Calculated properties

| Crystal | Symmetry | Case | Theory | Remark | Result |
|---|---|---|---|---|---|
| AgF$_3$ | Im$\bar{3}$ | chlorine substituting for fluorine (Cl$_{\mathrm{F}}$), sublattice concentration 1/24 | PBEsol | - | ΔE$_{sub}$ 1.1 eV |
| YSc$_3$Cu$_4$ | P4/mmm | zirconium substituting for scandium (Zr$_{\mathrm{Sc}}$) (site 3 of 3), sublattice concentration 1/12 | r2SCAN+SOC | doubtful: the average over energy may be far from the value at the Fermi level itself, and can even change the other way | DOS near E$_F$ (about ±0.4 eV) 0.706 states/eV per atom |
| Nb$_8$N | P4$_2$/mnm | titanium substituting for niobium (Ti$_{\mathrm{Nb}}$) (14-fold site), sublattice concentration 1/32 | r²SCAN | - | unit-cell parameter a 9.602 Å; c 3.254 Å; mean nearest-neighbor distance d$_{NN}$ of the dopant site 2.002 Å; ΔV/V (per-atom volumes) -0.304 % |
| LiLuTe2 | R-3m | (11-20) surface, 6.3 Å film | HISS+SOC | - | conduction band minimum below the vacuum level 3.3 eV |